crystal  symmetry  functional  remark  mixing energy relative to W3MoTe8 and W3MoSe8 in the Pm structure [meV per atom]
MoW3Te2Se6  Pm  PBE  doubtful: it includes the strain energy of another functional's geometry  -12.63
W3MoTeSe7  Pm  PET-OMAD-S (machine-learned potential)  doubtful: it includes the strain energy of another functional's geometry  -5.365